First-principles data

Calculations on a 5-layer stack of H-MoTe2 in AbA CaC AbA BcB CaC stacking (sites lettered from the bottom, anions in capitals) with optB86b-vdW (remark: not checked against measurements; sensitive to the choice of valence shells) yield an interplanar spacing across the van der Waals gap between layers 1 and 2 from the bottom of 3.448 angstrom, an interplanar spacing across the van der Waals gap between layers 2 and 3 from the bottom of 3.449 angstrom, an interplanar spacing across the van der Waals gap between layers 3 and 4 from the bottom of 3.446 angstrom and an interplanar spacing across the van der Waals gap between layers 4 and 5 from the bottom of 3.445 angstrom.